Simulation summary

hybrid DFT (HSE06) gives a vanadium-on-Si substitution neighboring interstitial C in 4H-carborundum (4H polytype, charge 0, spin 1/2, on the quasi-cubic site of Si, about Cs symmetry, nucleus: V with 5 C at 1.87 to 2.04 Å, part of the defect and with the most spin) (remark: transition-metal guests' couplings missed their lab check; the orbital term is left out, and may be large) an isotropic part of the ⁵¹V A tensor of -63.4 MHz and a ⁵¹V anisotropic hyperfine coupling constant b (A∥ = A_iso + 2b) of -61.8 MHz.

r2SCAN on HSE06 geometries gives a vanadium-on-Hf substitution in monoclinic hafnium dioxide [P2_1/c] (charge 0, spin 1/2, about C1 symmetry, nucleus: V with 7 O at 1.84 to 2.34 Å, part of the defect and with the most spin) (remark: transition-metal guests' couplings missed their lab check; the orbital term is left out, and may be large) an isotropic part of the ⁵¹V A tensor of -104 MHz and a ⁵¹V anisotropic hyperfine coupling constant b (A∥ = A_iso + 2b) of 88.5 MHz.

DD-PBE0 on HSE06 geometries predicts that the vanadium interstitial in diamond-cubic germanium [Fd-3m] (at the measured lattice, charge +2, spin 3/2, about Td symmetry, nucleus: V with 10 Ge at 2.58 to 2.86 Å, part of the defect and with the most spin) (remark: transition-metal guests' couplings missed their lab check; the orbital term is left out, and may be large) has an isotropic part of the ⁵¹V A tensor of -61.1 MHz and a ⁵¹V anisotropic hyperfine coupling constant b (A∥ = A_iso + 2b) of 0.00 MHz.